compound & case & functional & remark & result \\
\hline
2×1-reconstructed clean Si(001) & reaction Si3H8(g) → SiH(SiH3)2* + H* (dissociative adsorption) at neighbouring atoms of two dimers in one row (bare Si and bare Si), periodic surface cell, 2.36 nm² & RPBE//r2SCAN+rVV10 & not checked against measurements & pre-reaction adsorption energy, negative when bound 0.14 eV \\
β-Si3N4(0001) with 6.0 NH2 and 6.0 NH per nm² & reaction N-H* + MoF6 → N-MoF5* + HF (first ligand exchange), 1.50 nm² cell & RPBE//r2SCAN+rVV10 & not checked against measurements & pre-reaction adsorption energy, negative when bound 0.15 eV \\
hydroxylated monoclinic HfO$_{2}$ (-111) surface with 2.3 terminal OH/nm² and 2.3 bridging OH/nm² & etch step *Hf + *OH + HF(g) → *Hf-F + H2O(g) (HF turning OH into H2O), 1.31 nm^2 surface supercell & rev-vdW-DF2//r2SCAN+rVV10 & not checked against measurements & binding energy of the reactant on the surface before reaction (negative if bound) -0.47 eV; reaction energy at infinite separation of both reactants and products -0.35 eV; energy of reaction at the most favorable site found, from isolated reactants to desorbed products -0.52 eV; reaction energy from the separated reactants to the adsorbed products, before desorption -1.38 eV \\
amorphous SiO2 with 4.1 OH per nm² & etch step (*O)2SiCl2 + HF(g) → (*O)SiCl2F + *OH (HF breaking the Si-O back bond; once the site has reacted with 1 HCl), at the Si that starts bonded to O at 1.60, O at 1.61, Cl at 2.02 and Cl at 2.04 Å, whose 1.61 Å bond breaks, 1.45 nm² cell & RPBE//r2SCAN+rVV10 & not checked against measurements; one patch of a glass that a learned potential made; one site of one small amorphous model; the surface is metastable, as it has a lower form & initial-state adsorption energy E$_{ad}$ (negative for binding) -0.30 eV; ΔE (separated reactants → product) -0.58 eV \\
4H-SiC(000-1) with H on all other sites & reaction NH3(g) → NH2* + H* (dissociative adsorption) at two neighbouring top atoms (bare C and bare C), periodic surface cell, 0.98 nm² & r2SCAN+rVV10 & not checked against measurements & pre-reaction adsorption energy, negative when bound -0.98 eV; reaction energy ΔE, separated reactants → product -2.89 eV \\
Ge(110) surface with H termination & reaction SiH4(g) + H* → SiH3* + H2(g) (exchange with a surface group; the molecule's Si atom gives one of its own H atoms to the leaving group, and takes the surface's) at a surface Ge atom, periodic surface cell, 1.36 nm² & RPBE//r2SCAN+rVV10 & not checked against measurements & pre-reaction adsorption energy, negative when bound 0.07 eV; E$_{rxn}$ (separated products vs. separated reactants) 0.05 eV; reaction energy from separated reactants to adsorbed products, before desorption 0.07 eV; ΔE$_{des}$ of the gaseous product -0.02 eV \\
a-InGaZnO$_{4}$ (6.9 OH/nm²) & reaction O-GaCl2* + H2O → O-GaCl(OH)* + HCl (co-reactant's ligand exchange; following O-H* + GaCl3 → O-GaCl2* + HCl; the grafted Ga is bonded to one O and one OH of the surface), slab area 1.16 nm² per cell & RPBE//r2SCAN+rVV10 & not checked against measurements; one patch of a glass that a learned potential made & reactant E$_{ad}$ (negative for exothermic adsorption) -0.22 eV; energy of reaction ΔE$_{r}$ (reactants and products both separated) 0.66 eV; energy of reaction ΔE$_{r}$ at the most favourable site studied (reactants and products both separated) 0.53 eV; reaction energy from isolated reactants to adsorbed products (before desorption) 0.67 eV; energy required to desorb the gaseous product -0.01 eV \\
fluorinated β-Ga2O3(010), with 11.6 F per nm² & ligand transfer F* + Si(CH3)4 → CH3* + SiF(CH3)3, which hands CH3 to a top Ga atom (originally bonded to 3 F and 2 O), 1.37 nm² cell & rev-vdW-DF2//r2SCAN+rVV10 & not checked against measurements; the surface is metastable, as it has a lower form & binding energy of the reactant on the surface before reaction (negative if bound) -0.59 eV; reaction energy from the separated reactants to the adsorbed products, before desorption -1.36 eV; energy of the separated products relative to the separated reactants, in the most stable surface configuration found -0.83 eV \\
2×1-reconstructed Si(001), otherwise H-terminated & reaction SiCl4(g) → SiCl3* + Cl* (dissociative adsorption) at neighbouring atoms of two dimers in one row (bare Ge and bare Ge), periodic surface cell, 2.36 nm² & RPBE//r2SCAN+rVV10 & not checked against measurements & pre-reaction adsorption energy, negative when bound 0.22 eV; reaction energy ΔE, separated reactants → product -1.10 eV \\
clean wurtzite ZnO(10-10) surface & etch step CF4(g) → CF3 (on 1 O) + F (on 2 Zn) (CF4 breaking its C-F bond), supercell cross-section 1.34 nm² & RPBE//r2SCAN+rVV10 & not checked against measurements & initial-state adsorption energy E$_{ad}$ (negative for binding) 0.17 eV; ΔE (separated reactants → product) -0.81 eV \\
bare anatase TiO2(101) & etch step CH2F2(g) → CH2F (on 1 O and 1 Ti) + F (on 1 Ti) (CH2F2 breaking its C-F bond), 1.16 nm² cell & rev-vdW-DF2//r2SCAN+rVV10 & not checked against measurements & initial-state adsorption energy E$_{ad}$ (negative for binding) -0.46 eV; ΔE (separated reactants → product) -1.18 eV \\
bare Si(001)-2×1 surface with one Sn atom buried just below the reaction site & reaction AsH3(g) → AsH2* + H* (dissociative adsorption) at the two atoms of one dimer (bare Si and bare Si), periodic surface cell, 2.36 nm² & rev-vdW-DF2//r2SCAN+rVV10 & not checked against measurements; the adsorbed state is at another site & pre-reaction adsorption energy, negative when bound -0.85 eV \\
clean GaN(10-10) surface & reaction Ga(CH3)3(g) → Ga(CH3)2* + CH3* (dissociative adsorption; Ga(CH3)2 goes to the N atom and CH3 to the Ga atom) at two top atoms that surface each other across a trough (bare Ga and bare N), periodic surface cell, 1.32 nm² & rev-vdW-DF2//r2SCAN+rVV10 & not checked against measurements & pre-reaction adsorption energy, negative when bound -1.35 eV; reaction energy ΔE, separated reactants → product -1.73 eV \\
bare monoclinic ZrO2(001) & etch step *Zr + *OH + HF(g) → *Zr-F + H2O(g) (HF turning OH into H2O; once the site has reacted with 1 HF), 1.07 nm² cell & RPBE//r2SCAN+rVV10 & not checked against measurements; the surface is metastable, as it has a lower form & binding energy of the reactant on the surface before reaction (negative if bound) -0.27 eV; reaction energy at infinite separation of both reactants and products 0.56 eV; energy of reaction at the most favorable site found, from isolated reactants to desorbed products -0.30 eV; reaction energy from the separated reactants to the adsorbed products, before desorption -0.42 eV \\